| Formula | Space group | System | Method | Remark | Result | expt. |
|---|---|---|---|---|---|---|
| (11-20) TlYS2 surface | R-3m, No. 166 | 4.0 Å film | vdW-DF-C09 | - | CBM depth below vacuum 2.78 eV | - |
| Ti2TaRu3 | Cmmm, No. 65 | - | MS2 | doubtful | DOS near EF (about ±0.4 eV) 0.500 states/eV per atom | - |
| vanadium monoboride | - | (001)-oriented film, about 9 Å thick, with Ta for the outermost V | GGA-PBE | - | DOS near EF (about ±0.2 eV) 0.375 states/eV per atom | - |
| WMoSTe3 | P-3m1, No. 164 | - | rev-vdW-DF2 | - | a-axis lattice constant 3.441 angstrom; c 27.38 angstrom | - |
| ZrSn3Se8 | P-3m1 | - | PET-MAD-S 1.6+D3(BJ) (machine-learned potential) | - | average volume per atom 26.0 Å³/atom | - |
| monoclinic As2Se3 | P21/c | - | r2SCAN+rVV10 | - | calculated Eg (direct) 1.815 eV | As2Se3 (phase not stated): smallest direct gap 2.0 eV (single crystal, 300 K, optical absorption) |
| WMo3Te3S2Se3 | Pm, No. 6 | - | r2SCAN+rVV10 | - | mean S–neighbor distance (3 nearest neighbors) 2.421 angstrom; mean Te–neighbor distance (3 nearest neighbors) 2.719 angstrom | - |
| InAl4As4Sb | Imm2, No. 44 | Ga atom occupying an Al lattice site (GaAl) (site 2 of 4), 1 in 12 | GGA-PBE | doubtful: it includes the strain energy of another functional's geometry | substitutional energy 0.18 eV | - |